Calculated properties

1. complexation of aqueous WO(OH)3(H2O)2 by C6H8O7 to form WO(C6H6O7)(OH)(H2O) plus 3 H2O, ligand, in any protonation state: citrate: ωB97M-V/C-PCM//B3LYP-D4 with no outer waters (remark: not checked against measurements, and ωB97M-V/SMD's mean absolute error on binding constants is 9.3 log units) log10 of the equilibrium constant at 25 °C 6.8
2. am-Ta2O5 with a surface OH concentration of 4.7 per nm², C atom (in C4H14N2OZr; bonded to 3 H and N; one of 4 alike) of the adsorbed product of the step O-Zr(NMe2)3* + H2O → O-Zr(NMe2)2(OH)* + HNMe2 (earlier: Zr(NMe2)4 binds at O-H and loses NMe2 as HNMe2), areal coverage of 0.79 per square nanometer: r2SCAN on r2SCAN+rVV10 geometries (remark: one small patch, and a learned potential made the glass; the surface is metastable, as it has a lower form; one NMe2 had taken a further hydrogen beforehand, which the equation doesn't show; the product may have lower forms) Bader charge of C (ground state) 0.31 e, Bader charge of C (with the core hole, counting its charge) -0.80 e, adsorbate's gain of Bader electrons with the core hole (which overstates the charge transfer) 0.09, range of the initial-state C 1s shifts over the like atoms (highest less lowest) 0.26 eV
3. Er-substituted polar orthorhombic Hf0.5Zr0.5O2 with Er on 6.25% of cation sites and 1.56% of the O sites vacant to compensate it, (001) layer under equibiaxial strain of 0%, one Hf15Zr15Er2O63 special quasi-random cell, domain-wall-free switching through Pbcm with oxygen displaced across the cation layers: r2SCAN meta-GGA (remark: not checked against measurements) switching barrier 162.2 meV per formula unit, energy of the reversed state relative to the start, with the dopants left in place 3.4 meV per formula unit, spontaneous polarization (half the charge switched along c) 67.7 μC/cm²
4. β-trisilicon tetranitride, Zn_i, charge state 0, defect concentration 1×10²⁰ cm⁻³, orientational average: HSE06 (partly with r2SCAN force constants) + T-matrix and Boltzmann transport (remark: the same calculation in r2SCAN missed its lab check; this method makes the pure crystal's conductivity far too high; rough, as an atom is too loosely held to be harmonic) lattice thermal conductivity at 300 K (free paths limited by boundaries to 20 nm) 20.3 W/(m K), lattice thermal conductivity at 300 K (free paths limited by boundaries to 100 nm) 43.8 W/(m K), lattice thermal conductivity at 300 K (free paths limited by boundaries to 1000 nm) 79.4 W/(m K)
5. gallium monoarsenide, Cu_Ga, N↑ − N↓ equivalent to 1 μB at q = -1 and 0 μB at q = -2: r2SCAN meta-GGA (remark: such energies were too low in their lab check) vertical emission energy if radiative (electron capture at charge -1) 0.44 eV, vertical photoionization energy (electron release from charge -2) 0.58 eV, vertical emission energy if radiative (hole capture at charge -2) 0.38 eV, vertical photoionization energy (hole release from charge -1) 0.52 eV
6. a-InGaO (In:Ga = 1:2), Ga atom (bonded to 4 O at 1.85 to 1.88 Å) (the lower in coupling of 2 such), quenched sample no. 3, free of defects: HSE06 on r2SCAN geometries (remark: such values missed their lab check; a learned potential made the glass) quadrupole coupling C_Q of ⁷¹Ga -23.3 MHz
7. a-InZnO (In:Zn = 1:2), O atom (neighbours Zn at 1.92 Å (which has 4 O), Zn at 2.13 Å (5 O), In at 2.19 Å (6 O), In at 2.24 Å (5 O)), sample 4, generated by quenching, no defect introduced, smeared by 1 eV, energy axis anchored to the peak position measured for ZnO: r2SCAN with half a core hole (remark: not checked against measurements; a learned potential made the glass) peak cross-section of the O K-edge absorption (1st of 4 peaks) 1.14 Mb, peak cross-section of the O K-edge absorption (2nd of 4 peaks) 0.70 Mb, peak cross-section of the O K-edge absorption (3rd of 4 peaks) 0.81 Mb, peak cross-section of the O K-edge absorption (4th of 4 peaks) 0.46 Mb
8. a free-standing (001) film of 10 cation layers cut from rutile (P42/mnm) TiO2, 2×2 cell, with 4 × (O replaced by 2 F) on each face per 84 Å² cell: LDA on r2SCAN+rVV10 geometries (remark: not checked against measurements) surface energy (mean of both faces, relative to the crystal and free HF and H2O at 0 K) -0.10 J/m², energy change from the bare film (per O replaced by 2 F, taking up HF and giving off H2O, negative if favorable) -2.213 eV, magnitude of the difference between its faces' vacuum levels 0.02 eV